DFT results

## monoclinic Al₂W₃ (C2/m)
DFT (PBEsol) results
mean distance between the aluminum site and the 14 closest atoms: 2.888 Å